| crystal | space group | theory | remark | highest-frequency Γ mode without LO–TO splitting [cm-1] |
|---|---|---|---|---|
| LiCo2Si | Fm-3m | PBEsol | without LO-TO splitting | 554 |